r²SCAN-D4//ωB97X-D3(BJ) run on gas-phase dissociative ionization e⁻ + AlMe2(CF3) → AlMe(CF3) + CH3⁺ + 2 e⁻ (remark: not checked against measurements) finished: thermodynamic threshold energy at 0 K = 13.44 eV